DFT results

monoclinic SrPdIn3Ga [Cm, monoclinic] by v2-sregTM => density of states N(E) averaged over approximately E_F ± 0.4 eV 0.388 states/eV per atom
trigonal TaMoN2 [P-3m1, trigonal] by AM05 => density of states N(E) averaged over approximately E_F ± 0.4 eV 0.371 states/eV per atom
Au6Si2O7 [C2/m], on the lattice of Ag6Si2O7 by PBEsol => density of states N(E) averaged over approximately E_F ± 0.4 eV 0.174 states/eV per atom
orthorhombic Ir3Fe [Cmcm, orthorhombic] by N12 => density of states N(E) averaged over approximately E_F ± 0.4 eV 1.160 states/eV per atom, maximum local spin moment 2.162 μB
Ga2B4N5P [P3m1], on the lattice of Al2B4N5P by rVV10 (remark: doubtful) => density of states N(E) averaged over approximately E_F ± 0.4 eV 0.201 states/eV per atom
trigonal Al3B3Sb4As2 [P3m1, trigonal], -1.6% biaxial strain in the (0001) plane by HSE06 => density of states N(E) averaged over approximately E_F ± 0.4 eV 0.082 states/eV per atom, energy relative to the unstrained structure 5.930 meV atom⁻¹, mean in-plane normal stress in the tension-positive convention -2.804 GPa
triclinic C4N5Se3 [P-1, triclinic] by LDA => density of states N(E) averaged over approximately E_F ± 0.4 eV 0.191 states/eV per atom
tetragonal ScCu4As2 [P42/mnm, tetragonal] by PBEsol => density of states N(E) averaged over approximately E_F ± 0.4 eV 0.315 states/eV per atom